Simulation summary

With transition-state theory on ωB97M-V//r2SCAN+rVV10 (no better than guessing on published processes), we obtain for the initial uptake of Si3H8 with no inhibitor on Si(110) with one H on each top Si atom versus amorphous SiO$_{2}$ with 4.1 OH per nm² (precursor partial pressure 10 Pa) (remark: r2SCAN+rVV10 missed its lab check on sticking probabilities; first steps on ideal surfaces, not a film's selectivity; one patch of a glass that a learned potential made; the slab has a lower form; this approach missed its lab check on selectivity) a log10 of the uptake rate on H-terminated Si(110) over that on SiO2 (400 °C) of -8.6, a log10 of the uptake rate on H-terminated Si(110) over that on SiO2 (500 °C) of -7.4 and a log10 of the uptake rate on H-terminated Si(110) over that on SiO2 (600 °C) of -6.5.